First-principles data

Within DFT-LDA, the (110) surface of LiNbOsSn in F-43m (13.4 Å film) (remark: doubtful: it includes the strain energy of another functional's geometry) is found to have a surface formation energy of 2.26 J/m2.
a Ge3O4(010) slab in Pbam (20.9 Å slab) was studied in DFT (r2SCAN), where its surface formation energy equals 0.43 J/m2.
Sn_Ga (5-fold site) in LaIrPtGa2 in Cmme (1/12 substitution) was studied in DFT (PBEsol), where its unit-cell edge length a equals 6.108 Å, its unit-cell edge length b equals 6.116 Å, its c-axis lattice parameter equals 10.20 Å, its ⟨d⟩ from the doped site to its 5 NNs equals 2.606 Å and its change in average atomic volume equals 1.429 %.
Within DFT (r2SCAN), In2Al10P4Bi3As5 in P1 (remark: doubtful) is found to have an average electron effective mass of 0.34 m_e.
a LiVSi2O6(001) slab in C2/c (9.9 Å slab) was studied in hybrid DFT (HSE06), where its computed bandgap equals 2.53 eV.
The (110) surface of Cs5F4Cl in C2/m (8.1 Å film) was studied in HISS, where its electron affinity equals 0.67 eV.
Within mBEEF, a ScAl2(11-20) slab in P6/mmm (8.9 Å slab) is found to have a DOS within ~0.2 eV of E_F of 0.527 states/eV per atom.
A film, in (101) orientation, of BaMg (t ≈ 12 Å, outermost Ba atoms replaced with Ca) was studied in v2-sregTM, where its DOS within ~0.2 eV of E_F equals 0.964 states/eV per atom.
a Sc2Ge(100) slab in P4/nmm (10.1 Å slab) was studied in HSE03, where its DOS within ~0.2 eV of E_F equals 0.632 states/eV per atom.
Ti2Ru3Ga in P-3m1 was studied in r²SCAN+SOC (remark: doubtful: it includes the strain energy of another functional's geometry), where its formation energy from the elements equals -0.76 eV per atom.
MgBeCd4Zn2Te8 in Cm was studied in optPBE-vdW, where its computed bandgap equals 0.94 eV.
Within DFT (r2SCAN), MgZr2N in R3m is found to have a unit-cell edge length a of 3.294 Å and a c-axis lattice parameter of 23.20 Å.
Within hybrid DFT (HSE06), the (010) surface of NbW3Mo6 in P21/m (8.9 Å film) is found to have a DOS within ~0.2 eV of E_F of 0.587 states/eV per atom.
A film, in (10-10) orientation, of Zr6CuAs2 (film thickness ~13 Å, plane indexed on the ordered lattice) was studied in DFT (PBEsol), where its work function Φ equals 3.72 eV.
CdIn2SiAs4 in I-42m was studied in rSCAN (remark: doubtful: it includes the strain energy of another functional's geometry), where its formation energy from the elements equals -0.29 eV per atom.
Within r²SCAN+D4, P_C in BaCF in C2/m (1/8 substitution) is found to have a total spin moment m_s of the cell of 1 μ_B and a largest single-site spin moment (m_max) of 0.221 μ_B.
a Ti6Ta2Mo(0001) slab in P-3 (5.6 Å slab) was studied in DFT (r2SCAN), where its work function Φ equals 3.33 eV.
Within PET-MAD-S 1.6 (machine-learned potential), Ir6Cu6Al11Ga in Cm (pair in the far arrangement) (remark: doubtful: the cells may differ in a second way, such as a distortion that only some of them made, so their differences needn't come from the stated change) is found to have a pair interaction energy (negative = attractive) of 0.005 eV.
Within hybrid DFT (HSE06), a TiRhCuSn(110) slab in F-43m (4.4 Å slab) (remark: doubtful) is found to have a work function Φ of 4.34 eV.
Within DFT (r2SCAN), Ag_Ni^× (next to 6 Te) in Ni2AgTe3 in P-3m1 (periodic cell with 36 atoms) is found to have a DOS within ~0.4 eV of E_F of 0.303 states/eV per atom.
Within rVV10, Bi_S (site 4 of 4) in Hf2SnS4Se2 in P3m1 (1/16 substitution) is found to have a substitutional energy of 3.32 eV.
I_Se (site 1 of 3) in Mg2Cd3Se5 in I-4m2 (1/25 substitution) was studied in hybrid DFT (HSE06) (remark: doubtful: it includes the strain energy of another functional's geometry), where its substitutional energy equals 1.50 eV.
Within WC, Vac_Ta^× (site 1 of 2) in LuScTa2O8 in P2 (periodic cell with 24 atoms) is found to have a total spin moment m_s of the cell of 1 μ_B and a largest single-site spin moment (m_max) of 0.153 μ_B.
SnBr2 in P63/m was studied in r²SCAN+rVV10, where its computed widest band gap in the vicinity of the Fermi level equals 2.723 eV and its computed electronic gap between occupied and empty levels equals 2.723 eV. Experimentally, SnBr2 (Pnma) has a band gap of 3.4 eV.
Within DFT (r2SCAN), a Fe3GaAl(10-11) slab in R-3m (12.5 Å slab) (remark: doubtful) is found to have a surface formation energy of 1.80 J/m2.
Within DFT (PBEsol), a film, in (110) orientation, of TiTaMoIr (t ≈ 9 Å, outermost Ir atoms replaced with Ni) is found to have an average nearest-neighbour interatomic distance of 2.587 Å, a height difference Δz between the highest and lowest atoms of 6.529 Å and a separation between a replacement atom and the closest atom in the rest of the thin film of 2.492 Å.
WNiIrCo in Ama2 was studied in MACE-MPA-0 (machine-learned potential), where its average volume per atom equals 12.9 Å^3/atom.
Within DFT (r2SCAN), H_i^× in Ti2Pt2Pd in P4/mbm (periodic cell with 30 atoms) is found to have a DOS within ~0.4 eV of E_F of 0.635 states/eV per atom.
Within DFT (r2SCAN), a PtGeTe(010) slab in Pca21 (12.6 Å slab) is found to have an electron affinity of 5.03 eV.
Within hybrid DFT (HSE06), a film, in (001) orientation, of LaPdIn2 (t ≈ 11 Å, outermost In atoms replaced with Zn) is found to have a computed bandgap of 0.00 eV.
Within DFT-LDA, TiAgAl2 in I-4m2 is found to have a DOS within ~0.4 eV of E_F of 0.817 states/eV per atom.
tetragonal KNbO3 was studied in hybrid DFT (HSE06), where its computed widest band gap in the vicinity of the Fermi level equals 2.901 eV and its computed electronic gap between occupied and empty levels equals 2.901 eV.